Task: estimate the revTPSS result for Cd2HgSeTe2 (P3m1).
Answer: volume 33 Å³/atom

Q: What does LDA give for Ag₄CaP₂ (R-3m)?
A: The energy of formation is -0.3 eV/atom.

Q: What does HSE06 give for SrCuSi (P6₃/mmc)?
A: The energy of formation is -0.3 eV/atom.

Q: What does HSE06 give for Al4P2AsSb (Amm2)?
A: The computed band gap is 1.1 eV.

Task: estimate the PET-OMAD-S (machine-learned potential) result for ScInN2 (I41/amd).
Answer: energy of formation -0.9 eV/atom

Task: estimate the r²SCAN result for Ga₄As₂BiP (I-4) (+0.8% (110) biaxial strain) (remark: without LO-TO splitting).
Answer: top optical phonon 325 cm-1

Q: What does rVV10 give for P₂SSe₂ (C2/m) (same cell size and shape as As₂SSe₂)?
A: The lowest optical phonon at the zone centre (negative if imaginary) is -122.3 cm⁻¹.

Task: estimate the PBEsol result for Mg₂Ga₂O₅ (R3m).
Answer: computed smallest direct gap 2.447 eV

Q: What does r²SCAN give for Ti₂CoIr₃ (R-3m) (remark: doubtful: the cells may be in different spin or electronic states, so their differences needn't come from the stated change)?
A: The lowest optical phonon at the zone centre (negative if imaginary) is -105.2 cm⁻¹.

Task: estimate the LDA result for Cs₂SeF₂Cl₄ (I4/mmm).
Answer: computed band gap 2.0 eV

Task: estimate the PBEsol result for Zr₄AuCu (Cmmm).
Answer: density of states within about 0.2 eV of the Fermi level 0.643 states/eV per atom, shear modulus (Hill average) 43.86 GPa, Young's modulus (Hill average) 117.9 GPa, Poisson's ratio (Hill average) 0.344, longitudinal speed of sound in a polycrystal 4.578 km/s and transverse speed of sound in a polycrystal 2.235 km/s

Task: estimate the PBEsol result for Mg2Cu3S4Te (R3m) (+1.5% uniaxial strain along [0001]).
Answer: density of states within about 0.2 eV of the Fermi level 0.604 states/eV per atom, energy relative to the unstrained cell 1.158 meV/atom and uniaxial stress, positive in tension 1.309 GPa

Q: What does PBEsol give for Zr₃MoPd₂Si₃ (Amm2)?
A: The energy of formation is -1.0 eV/atom.

Task: estimate the r²SCAN result for LaAuZn₂Si (Imm2).
Answer: electron-phonon coupling constant λ 0.400 and electrons' mean free path at 300 K 8.312 nm

Task: estimate the HSE06+D3(BJ) result for TlIn3H4S4 (P1).
Answer: hole mass (harmonic mean over directions) 1.673 m_e, highest zone-centre vibration of the computed cell 4294 cm⁻¹ and energy of mixing from InHS and TlHS in the P-1 structure -5.100 meV/atom

Q: What does PET-MAD-S 1.6 (machine-learned potential) give for Li₃InAl₂S₆ (I-4)?
A: The elastic constant C44 is 33.09 GPa, the Poisson's ratio (Hill average) is 0.289, the longitudinal speed of sound in a polycrystal is 5.406 km/s, the transverse speed of sound in a polycrystal is 2.943 km/s and the elastic Debye temperature is 355.2 K.

Task: estimate the optB86b-vdW result for InGa2BAs3P (Cm) (remark: doubtful: the gap is so narrow that the bands may be crossed or inverted).
Answer: computed band gap 0.0 eV

Q: What does PBEsol give for CaZnC₂N₄ (R-3m) (superlattice with 1/1 periodicity)?
A: The mean electron mass is 0.69 m_e.

Q: What does HISS give for GaPSSe3 (P1)?
A: The computed smallest direct gap is 3.384 eV.

Q: What does LDA (VWN) give for Sn₇C (Pm)?
A: The density of states within about 0.2 eV of the Fermi level is 0.233 states/eV per atom.

Q: What does RS-DDH give for AgCuGa₂O₄ (P-6m2)?
A: The computed band gap is 1.9 eV.

Task: estimate the MACE-MPA-0 (machine-learned potential) result for Mn₂CoAl (F-43m) (-0.5% [001] uniaxial strain).
Answer: lowest optical phonon at the zone centre (negative if imaginary) 165.3 cm⁻¹

Q: What does LDA give for SrMn₂Sb₂ (P-3m1) (remark: not the ground state)?
A: The density of states within about 0.2 eV of the Fermi level is 0.918 states/eV per atom, the spin polarisation near the Fermi level is -6.38 % and the largest spin moment on one atom is 2.318 μB.

Task: estimate the r²SCAN result for ZnIn₃AsTe₄ (P1) (same cell size and shape as ZnIn₃AsSe₄).
Answer: computed band gap 1.3 eV